Calculated properties

DFT-r2SCAN predicts that RbVO2(SO4)·3H2O [P21] has a strongest infrared line of 3087 cm-1, a strongest infrared line's intensity of 1709 km/mol, a total infrared intensity of 16427 km/mol and a highest polar longitudinal frequency of 3704 cm-1.